Formula, Symmetry, Case, Theory, Remark, Result
hexagonal GaN, -, "arsenic-vacancy pair (AsN–VGa), charge -2, spin 1/2, about Cs symmetry, nucleus: Ga with 3 N at 1.94 to 1.97 Å and 1 As at 2.37 Å, 2.37 Å from the atom with the most spin", HSE06, the isotropic part lacks core polarization, principal value of A(⁶⁹Ga) closest to zero 62.8 MHz; gallium-69 hyperfine parameter along the principal axis of second-strongest coupling 63.6 MHz; principal value of A(⁶⁹Ga) with the greatest magnitude 94.7 MHz
"dried amorphous SiO2, with strained, exposed Si and 1.4 free OH per nm²", -, "SiH4 adsorbed, 1.45 nm² cell", HSE06-D3(BJ)//r2SCAN+rVV10, not checked against measurements; one patch of a glass that a learned potential made; the slab has a lower form, non-dissociative adsorption energy (negative if bound) -0.40 eV
low-density a-InGaZnO4 (ρ = 5.24 g/cm³), -, "O atom (bonded to 1 In, 1 Ga and 1 Zn; 3.55 Å from the defect) at an O vacancy (charge 0; the missing O was bonded to 1 In, 1 Ga and 1 Zn; nearest metals Ga at 1.5 Å, Zn at 1.7 Å, In at 2.3 Å, Zn at 3.0 Å and Zn at 3.2 Å)", LAK on r2SCAN geometries, such values missed their lab check; a learned potential made the glass; the structure isn't a minimum in HSE06, ¹⁷O NMR quadrupolar coupling parameter C_Q -3.48 MHz
HfAl, Cmcm, Hf_Al-V_Al pair, r2SCAN + transition-state theory with r2SCAN vibrations, this method missed its lab check on diffusion in compounds; uses lower magnetic states in which it wasn't relaxed, "log10 D_d ∥ c (defect diffusivity in cm²/s, T = 300 °C) -11.7"
wurtzite Al0.67Sc0.33N with Ti on 8.33% of the cation sites and C on 8.33% of the anion sites, -, "stress-free, one quasi-random Al28Sc16Ti4C4N44 cell", HSE06, the same calculation in r2SCAN+rVV10 missed its lab check, ε∞ (E ⊥ c) 5.26; ε_zz^∞ (z ∥ c) 5.59
gas-phase reaction Sr(hfac)2 → Sr(hfac) + hfac, -, hfac: hexafluoroacetylacetonato, ωB97M(2)//PBE0-D3(BJ), not checked against measurements, enthalpy of bond dissociation at 298 K 530.8 kJ mol⁻¹
near-interfacial Si DB (back bonds to 2 O and 1 Si) in the SiO2/Si0.75Ge0.25(110) structure with Si0.75Ge0.25 constrained in-plane to the Si lattice, -, "1.4 Å into the amorphous SiO2 from interface 1, total charge +1, reaction: Si-H → bare Si + H in a nearby bond", r²SCAN, one path at one site in one model; only H's modes are counted; the same calculation in HSE06 missed its lab check, "ZPE correction to E_a,fwd with ordinary hydrogen (protium) -0.102 eV; zero-point energy contribution to the forward reaction barrier for deuterium -0.072 eV; ZPE correction to the reverse activation energy (H) -0.080 eV; ΔZPE‡_rev (D) -0.056 eV; ZPE(final state) − ZPE(initial state), H isotope -0.023 eV; ZPE correction to the reaction energy (D) -0.016 eV"
gas-phase reaction InH2(iPr) → InH + C3H8, -, -, ωB97M(2)//PBE0-D3(BJ), not checked against measurements, "heat of reaction at 298 K (ΔH, negative if exothermic) -36.5 kJ mol⁻¹"
"O vacancy filled by one H in amorphous In-Ga-Zn oxide, In:Ga:Zn atomic ratio 2:3:1", -, "total charge +1, r(H–Zn)₁ = 1.65 Å, r(H–Zn)₂ = 1.68 Å, r(H···O) = 2.54 Å to the nearest O", r²SCAN, a learned potential made the glass; this method's wavenumbers just missed their lab check, largest harmonic wavenumber of the hydrogen vibrations 1491 cm⁻¹; Q_B(H) -0.45 e
the aqueous cleavage of the Si-H bond of Si(GeH3)(OH)2-H (a cluster model of SiGe) by OH⁻, -, "3 further explicit waters, etchant at 1 mol/L, an alternative to the lowest path found, associative path", DLPNO-CCSD(T)/CBS//B3LYP-D4 plus ωB97M-V/SMD solvation, this method missed its lab check, Gibbs energy of activation at 25 °C taken as the largest increase from the reactants or any preceding minimum 56.4 kJ mol⁻¹
amorphous In-Ga-Zn oxide (In:Ga:Zn = 2:1:1), -, "O atom (bonded to 1 In, 1 Ga and 2 Zn at 1.88 to 2.23 Å), defect-free, quenched sample 5", LAK on r2SCAN geometries, "such values missed their lab check; a learned potential made the glass; the sign means little, as η is near 1", ¹⁷O NMR quadrupolar coupling parameter C_Q 1.19 MHz
CH2CHCHCHCCH adspecies on the Al termination of CuAl2(001) (theta phase), -, -, detailed balance with unit sticking on RPBE//rev-vdW-DF2, the same calculation in rev-vdW-DF2 missed its lab check on binding energies, log10 of the desorption rate constant in s⁻¹ at 200 °C 0.4; log10 of the desorption rate constant in s⁻¹ at 300 °C 3.9; log10 of the desorption rate constant in s⁻¹ at 400 °C 6.3
amorphous phase of In-Ga-Zn-O with 1:4:1 cation stoichiometry, -, "O vacancy holding one H (charge 0; as H on metal; the missing O was bonded to 3 Ga; nearest metals Ga at 1.8 Å, Ga at 2.0 Å, Ga at 2.3 Å, In at 2.9 Å and Zn at 3.1 Å)", HSE06 on r2SCAN geometries, not checked against measurements; a learned potential made the glass; the structure isn't a minimum in HSE06; this form is never the stable one in HSE06, "RMS field spread σ_B of the whole In, Ga and H EPR hyperfine pattern about its center of gravity 540.8 mT; rms EPR linewidth ΔB_rms (whole pattern, In, Ga and H hyperfine structure, top-contributing nucleus left out) 12.1 mT; spin-density participation ratio normalised to a cell of about 170 atoms 0.035"
PH3 adsorbate on TiN(111) with a mixed O/O-H termination (2:1) that completely fills the next-layer N sites, -, "intact molecule, surface coverage 1.08 nm^-2", rev-vdW-DF2, not checked against measurements; an idealized termination, "energy of adsorption, negative when adsorption is favorable -0.34 eV"
the Si vacancy on Si/Y-terminated CrB-type YSi(001), -, ideal cut, RPBE, the same calculation in r2SCAN missed its lab check on pure metals' adatoms; this ideal face wouldn't be stable in equilibrium, "E_m∥, migration barrier in the [100] direction 1.34 eV; sum of formation and migration energies for diffusion along [100], stoichiometric composition at 300 °C 2.26 eV; migration energy E_m for motion across [100] 2.20 eV; sum of formation and migration energies for diffusion across [100], stoichiometric composition at 300 °C 3.12 eV"
Ru2Al3, I4/mmm, "one N atom captured by the Ru monovacancy, N neighboring 5 Al, incl. Ru vacancy formation, μ_N from NH3 with H2 as product, μ_Ru from pure Ru", r2SCAN+rVV10 on rescaled r2SCAN geometries, not checked against measurements, solution energy without ZPE correction 2.86 eV; solution energy E_sol with r²SCAN ZPE 2.45 eV
the reaction Ir(EtCp)(chd)* → Ir(chd)* + (EtCp)* on Ir(211), -, "chd: 1,3-cyclohexadiene", RPBE//rev-vdW-DF2, this method puts whole depositions too far uphill, "energy change of the surface reaction, each species adsorbed on its own -1.57 eV"
diamond (C), -, "substitutional nitrogen (NC), ground-state structure at each charge state q", HSE06, -, "ε(+1/0) − E_VBM at ΔV/V = -1.5% (hydrostatic) 3.583 eV; ε(+1/0) − E_VBM at ΔV/V = +1.5% (hydrostatic) 3.423 eV; charge transition level ε(+1/0) relative to the VBM at -2% biaxial strain in the (001) plane, most favorable defect orientation 3.534 eV; charge transition level ε(+1/0) relative to the VBM at +2% biaxial strain in the (001) plane, most favorable defect orientation 3.050 eV; ε(+1/0) − E_VBM for the lowest-energy orientation under [110] uniaxial stress at -1% strain 3.418 eV; ε(+1/0) − E_VBM for the lowest-energy orientation under [110] uniaxial stress at +1% strain 3.310 eV"
β-Si3N4, -, "silicon-vacancy pair (SiN–VN), charge -1, spin 1/2, on the N site with 3 Si at a mean 1.74 Å and the N site with 3 Si at a mean 1.74 Å, about C1 symmetry, nucleus: Si with 3 N at 1.75 to 1.77 Å, with the most spin", HSE06, this charge is never the stable one; the isotropic part lacks core polarization, ²⁹Si a_iso -733 MHz; anisotropic ²⁹Si hyperfine constant b (A∥ = a + 2b) -40.7 MHz
otherwise hydrogen-covered silicon (001)-(2×1) surface with SB steps in the nonrebonded configuration, -, "reaction SiH4(g) → SiH3* + H* (dissociative adsorption) at two neighbouring atoms of a step's edge (bare Si and bare Si), periodic surface cell, 4.73 nm²", RPBE//r2SCAN+rVV10, not checked against measurements, adsorption energy before reaction (negative if bound) 0.18 eV; ΔE_rxn from the separated reactants to the product -1.69 eV
"MoF5 + SiH4 → Mo(SiH3)F4 + HF (silylation, gas phase)", -, -, transition-state theory with Eckart tunneling on ωB97M-V//ωB97X-D3(BJ), not checked against measurements, high-pressure-limit log₁₀(reaction efficiency per collision) at 100 °C -23.9; high-pressure-limit log₁₀(reaction efficiency per collision) at 200 °C -19.8; high-pressure-limit log₁₀(reaction efficiency per collision) at 300 °C -17.0; high-pressure-limit log₁₀(reaction efficiency per collision) at 400 °C -15.0
"trifluoroacetylacetone (enol) adsorbed on bare NiSi(010), in the setting Pnma, whose b is the shortest axis", -, "intact molecule, surface coverage 0.89 nm^-2", r2SCAN+rVV10, "the thin slab distorts; the surface is metastable, as it has a lower form", "total Bader charge summed over the adsorbate atoms, net of nuclear charge -1.73 e; adsorbate-induced work function change -0.37 eV"
zinc blende AlP, F-43m, "arsenic incorporated on the aluminum sublattice (AsAl), defect charge +2, concentration 1e20 cm⁻³, carrier-phonon scattering not included", r2SCAN + T-matrix and Boltzmann transport, this method missed its lab check on dopants that give free carriers; the defect's scattering is probably a little low, lattice thermal conductivity at room temperature with a boundary scattering length of 20 nm 11.2 W m⁻¹ K⁻¹; lattice thermal conductivity at room temperature with a boundary scattering length of 100 nm 23.3 W m⁻¹ K⁻¹; lattice thermal conductivity at room temperature with a boundary scattering length of 1000 nm 40.4 W m⁻¹ K⁻¹
Co_W–H_ad complex in free-standing monolayer 2H-WS2, -, -, rev-vdW-DF2, such values missed their lab check, transition level ε(+/0) measured from the VBM 0.34 eV; transition level ε(+/0) measured down from the CBM 1.53 eV; ε(+1/0) − E_vac -5.59 eV; transition level ε(0/-) measured from the VBM 1.29 eV; transition level ε(0/-) measured down from the CBM 0.57 eV; ε(0/-1) − E_vac -4.64 eV
SiIOCH(CH2N(CH3)2)(CH3) on the Ni-terminated δ-Ni2Si(100) surface (b < a < c), -, -, r2SCAN+rVV10//rev-vdW-DF2, the same calculation in rev-vdW-DF2 missed its lab check, "formation energy (against CH4(g), NH3(g), H2O(g), SiH4(g), HI(g) and H2(g)) 0.48 eV"
bare InN(11-20) surface, -, "reaction Zn (adatom) + In (top layer) → Zn (top layer) + In (adatom) (an adatom's exchange into the top layer), periodic surface cell, 1.40 nm²", transition-state theory on rev-vdW-DF2//r2SCAN+rVV10, not checked against measurements, base-10 logarithm of the barrier-crossing rate constant in s⁻¹ at 400 °C 3.7; base-10 logarithm of the barrier-crossing rate constant in s⁻¹ at 550 °C 5.3; base-10 logarithm of the barrier-crossing rate constant in s⁻¹ at 700 °C 6.5
CaF2, Fm-3m, chromium incorporated on the calcium sublattice (CrCa), r²SCAN, this charge state isn't settled, "nearest-neighbour Cr–F distance, charge state +3 1.82 Å; displacement of Cr from the lattice site in charge state +3 0.28 Å; nearest-neighbour Cr–F distance, charge state +2 1.85 Å; displacement of Cr from the lattice site in charge state +2 0.25 Å; nearest-neighbour Cr–F distance, charge state +1 1.97 Å; displacement of Cr from the lattice site in charge state +1 0.00 Å"
monoclinic (P21/c) ZrO2 with Ta on 3.12% of the cation sites and N on 1.56% of the anion sites, -, "stress-free, one quasi-random Zr31TaO63N cell", r2SCAN+rVV10, -, "Z*(Ta), mean 6.09 e; Z*(Zr), mean 5.32 e; Z*(O), mean -2.66 e; Z*(N), mean -3.25 e"
Al3Ti, I4/mmm, "aluminum vacancy (VAl), D0₂₂ phase", RPBE, the same calculation in r2SCAN missed its lab check on diffusion in compounds, "migration barrier in the basal plane 0.79 eV; sum of defect formation energy and basal-plane migration barrier, stoichiometric crystal at 300 °C 2.90 eV; E_m (⊥ c) from the lowest metastable minimum on the path 0.52 eV; activation energy for migration along [001] 1.14 eV; c-axis diffusion activation energy Q, E_f + E_m, stoichiometric composition at 300 °C 3.26 eV"
(2×2)-O_hcp/Ru(0001) at θ_O = 0.25, -, "Mo atom (in Cl3MoO; bonded to O and 3 Cl, and to O and Ru of the surface) of reacted MoOCl4 (split into Cl3MoO (on O and Ru) and Cl (on Ru)), adsorbed at an areal density of 0.99/nm²", r2SCAN ΔSCF on r2SCAN+rVV10 geometries, not checked against measurements; other products may be lower; less sure for a transition metal in a compound, "Mo 3d5/2 core-level shift relative to Mo bonded to O and 4 Cl in gas-phase MoOCl4, with the work function of the adsorbate-free surface added -5.56 eV; initial-state part of the Mo 3d5/2 shift (relative to Mo bonded to O and 4 Cl in gaseous MoOCl4, after adding the adsorbate-free surface's work function) -2.24 eV; final-state (screening) part of the Mo 3d5/2 shift (relative to Mo bonded to O and 4 Cl in gaseous MoOCl4, after adding the adsorbate-free surface's work function) -3.32 eV"
non-crystalline TiO2 with 4.1 surface OH groups per square nanometer, -, "reaction O-[C4H12NSi]* + Hf(NMe2)4 → O-Hf(NMe2)3* + [C4H12NSi]NMe2* (Hf(NMe2)4 = tetrakis(dimethylamido)hafnium) at a full inhibitor layer of bis(dimethylamino)dimethylsilane (bound by SiMe2(NMe2)2 + H* → SiC4H12N* + C2H7N; 2.0 per nm²), less one molecule per cell,, 1.46 nm² surface unit cell, gas-phase pressure of 10 Pa", transition-state theory on rev-vdW-DF2//r2SCAN+rVV10, "not checked against measurements; from a constrained structure, not a true saddle; one patch of a glass that a learned potential made; the true top may be higher; with estimated vibrations", log10 of the forward rate constant from the adsorbed state (s⁻¹) at 250 °C -3.7
"aqueous conversion of [Zn(C2H4O7P2)(H2O)4]²⁻ (octahedral, singlet, ligand bound by 2 phosphoryl O, protonated at alcohol O) to [Zn(C2H4O7P2)(H2O)3]²⁻ (square pyramidal, singlet, ligand bound by 2 phosphoryl O, protonated at alcohol O)", -, "balanced by liquid water; ligand, in any protonation state: 1-hydroxyethane-1,1-diphosphonate", ωB97M-V/SMD//B3LYP-D4 with 12 explicit outer waters and a learned potential's vibrations, not checked against measurements; unsure by about 10 kJ/mol, standard ΔG at 25 °C 18.0 kJ mol⁻¹